Within r²SCAN+rVV10, OsCp2 adsorbed on bare Cu(111) (coverage 1.14 × 10¹⁴ cm⁻², molecular state) is found to have a min. nonbonded d(C···Cu), C in adsorbate, Cu in surface of 2.84 Å.